Calculated properties

r2SCAN predicts that orthorhombic Ni$_2$PtSi in Fmmm has a volume of 11.9 Å³ per atom.